crystal; space group; functional; magnetic moment [μB/atom]
trigonal LiGaGe₂Si₅As₂; P3m1, trigonal; r2SCAN+rVV10; 0.00